Ti3CTe in Imma by r2SCAN+rVV10 → formation energy per atom -0.7 eV per atom
Au6 Mn1 Zn1 in I4mm by r²SCAN → formation energy per atom -0.2 eV per atom
Nb2 Se5 in R3̄m by r2SCAN+rVV10 → formation energy per atom -0.7 eV per atom
Ba2 Ga1 O6 Sb1 in Fm3̄m by r²SCAN → formation energy per atom -2.4 eV per atom
Hf2V5Ni3 in Pmma by r²SCAN → formation energy per atom -0.2 eV per atom
Ni1 Sb4 Sr3 Zn2 in P1̄ by r²SCAN → formation energy per atom -0.8 eV per atom
Ba2 S5 Y2 in C2/m by r²SCAN → formation energy per atom -2.4 eV per atom
Ru6 Si1 in P2₁/m by r²SCAN → formation energy per atom -0.2 eV per atom
Ni2ZrO5 in P1 by r2SCAN+U → formation energy per atom -1.9 eV per atom
Mg1 Ta1 in Pm3̄m by r²SCAN → formation energy per atom 0.7 eV per atom
CoZn2In in Pmmm by r²SCAN → formation energy per atom 0.2 eV per atom
Al1 Os3 Tc4 in P1̄ by r²SCAN → formation energy per atom -0.2 eV per atom